Computed values

Within vdW-DF-C09, the (110) surface of IrIn3 (space group Pnma) (13.9 Å film) is found to have a D(E) averaged from about 0.2 eV below to about 0.2 eV above E_F of 0.410 states/eV per atom. Within DFT (PBEsol), Pt7Ti(100) (space group I4/mmm, no. 139) (9.7 Å thin film) is found to have a D(E) averaged from about 0.2 eV below to about 0.2 eV above E_F of 0.870 states/eV per atom. CuCaO2(110) (space group Cmmm, no. 65) (18.9 Å thin film) was studied in AM05, where its D(E) averaged from about 0.2 eV below to about 0.2 eV above E_F equals 0.476 states/eV per atom. Within hybrid DFT (HSE06), the (110) surface of V3C (space group Cmcm) (8.4 Å film) is found to have a D(E) averaged from about 0.2 eV below to about 0.2 eV above E_F of 0.362 states/eV per atom. Within r2SCAN+rVV10, NiPdGe(10-10) (space group P-62m, no. 189) (21.5 Å thin film) is found to have a D(E) averaged from about 0.2 eV below to about 0.2 eV above E_F of 0.317 states/eV per atom. The (101) surface of ScZr2Zn3 (space group P4/mmm) (12.4 Å film) was studied in r2SCAN+D3(BJ)+SOC, where its D(E) averaged from about 0.2 eV below to about 0.2 eV above E_F equals 0.800 states/eV per atom. Cu4Pd5(110) (space group I4/mmm, no. 139) (17.0 Å thin film) was studied in hybrid DFT (HSE06) (remark: doubtful), where its D(E) averaged from about 0.2 eV below to about 0.2 eV above E_F equals 0.397 states/eV per atom. Within DFT (r2SCAN), a slab cut parallel to the (110) plane of Ga2In3Mg4 (around 8 Å in thickness, indices relative to the ordered structure's axes, outermost In exchanged for Al) is found to have a D(E) averaged from about 0.2 eV below to about 0.2 eV above E_F of 0.284 states/eV per atom. Within BEEF-vdW, ZnPt2SrGe(100) (space group I-4m2, no. 119) (10.8 Å thin film) is found to have a D(E) averaged from about 0.2 eV below to about 0.2 eV above E_F of 0.463 states/eV per atom. Within hybrid DFT (HSE06), AlNiHf4(101) (space group P4/mcc, no. 124) (6.1 Å thin film) is found to have a D(E) averaged from about 0.2 eV below to about 0.2 eV above E_F of 0.728 states/eV per atom. RhLaSi2(100) (space group P21/m, no. 11) (8.8 Å thin film) was studied in HSEsol+SOC, where its D(E) averaged from about 0.2 eV below to about 0.2 eV above E_F equals 0.349 states/eV per atom. A slab cut parallel to the (11-20) plane of InAu4Sc2Mg (~12 Å slab cut parallel to {110} of the cubic parent structure, with Al occupying the outermost In sites) was studied in DFT (PBEsol), where its D(E) averaged from about 0.2 eV below to about 0.2 eV above E_F equals 0.531 states/eV per atom.